With DFT (PBEsol), we obtain for Zr3As4 (space group I-43d, cubic) a ρ of 7.237 g/cc, an average nearest-neighbor distance of 2.766 angstrom, a lattice parameter along the a axis of 8.073 angstrom and a mean bond length between the Zr site and its 8 nearest neighbours of 2.795 angstrom. Calculations on Na2CaBr4 (space group I4/mmm) with HSE06 hybrid DFT yield a ρ of 2.747 g/cc, an average nearest-neighbor distance of 2.778 angstrom, a lattice parameter along the a axis of 5.654 angstrom, a cell parameter along the c axis of 15.34 angstrom and a mean bond length between the Na site and its 9 nearest neighbours of 3.678 angstrom. With HSE06 hybrid DFT, we obtain for CaMnCl6 (space group R-3) a ρ of 2.591 g/cc, an average nearest-neighbor distance of 2.342 angstrom, a lattice parameter along the a axis of 6.294 angstrom, a cell parameter along the c axis of 17.24 angstrom and a mean bond length between the Mn site and its 6 nearest neighbours of 2.277 angstrom. Calculations on Ge4H8N2S2 (space group C2/c, monoclinic) with r2SCAN+rVV10 yield a ρ of 2.851 g/cc, an average nearest-neighbor distance of 1.604 angstrom, a lattice parameter along the a axis of 13.54 angstrom, a b-axis lattice constant of 5.425 angstrom, a cell parameter along the c axis of 12.57 angstrom and a conventional unit-cell parameter β of 99.52 deg. Calculations on CdPb3Zn4Se8 (space group P3m1, trigonal) with HSE06 hybrid DFT yield a ρ of 5.829 g/cc, an average nearest-neighbor distance of 2.605 angstrom, a lattice parameter along the a axis of 4.153 angstrom, a cell parameter along the c axis of 31.03 angstrom and a mean bond length between the Pb site and its 4 nearest neighbours of 2.948 angstrom. Calculations on LuYTl6 (space group P4/mmm) with r2SCAN meta-GGA yield a ρ of 11.81 g/cc, an average nearest-neighbor distance of 3.320 angstrom, a lattice parameter along the a axis of 4.710 angstrom, a cell parameter along the c axis of 9.442 angstrom and a mean bond length between the Tl site and its 12 nearest neighbours of 3.333 angstrom. Calculations on TiV2CN2 (space group I4/mmm) with DFT (PBEsol) yield a ρ of 5.918 g/cc, an average nearest-neighbor distance of 2.039 angstrom, a lattice parameter along the a axis of 2.939 angstrom, a cell parameter along the c axis of 12.33 angstrom and a mean bond length between the Ti site and its 6 nearest neighbours of 2.081 angstrom. Calculations on Ag2PdAu9 (space group C2/m, monoclinic) with DFT (PBEsol) yield a ρ of 17.37 g/cc, an average nearest-neighbor distance of 2.837 angstrom, a cell parameter along the c axis of 5.002 angstrom, a conventional unit-cell parameter β of 90.51 deg and a mean bond length between the Pd site and its 12 nearest neighbours of 2.859 angstrom. With r2SCAN meta-GGA, we obtain for In2WBr6 (space group Fm-3m) a ρ of 5.401 g/cc, an average nearest-neighbor distance of 2.765 angstrom, a lattice parameter along the a axis of 10.32 angstrom and a mean bond length between the In site and its 12 nearest neighbours of 3.648 angstrom. With r2SCAN meta-GGA, we obtain for In3AsSb2 (space group P-3m1, trigonal) (P3m1 atomic arrangement with 33% mixed pairs) (remark: doubtful: a label or description may not fit the structure that was computed) a ρ of 6.932 g/cc, an average nearest-neighbor distance of 2.939 angstrom, a lattice parameter along the a axis of 4.166 angstrom and a cell parameter along the c axis of 21.12 angstrom. With r2SCAN meta-GGA, we obtain for MnNi6Hg (space group P-6m2, hexagonal) a ρ of 10.35 g/cc, an average nearest-neighbor distance of 2.507 angstrom, a lattice parameter along the a axis of 5.201 angstrom, a cell parameter along the c axis of 4.160 angstrom and a mean bond length between the Hg site and its 12 nearest neighbours of 2.612 angstrom. With r2SCAN meta-GGA, we obtain for ScAl2GeNO (space group R-3m, rhombohedral) a ρ of 4.010 g/cc, an average nearest-neighbor distance of 2.131 angstrom, a lattice parameter along the a axis of 3.163 angstrom, a cell parameter along the c axis of 57.79 angstrom and a mean bond length between the Ge site and its 3 nearest neighbours of 2.749 angstrom.